Simulation summary

According to MS-B86bl, Y2NiPdSi [Cm] (remark: doubtful: it includes the strain energy of another functional's geometry) has an excess enthalpy over a mechanical mixture of Immm Y2Ni2Si and Immm Y2Pd2Si of 1.565 meV atom⁻¹.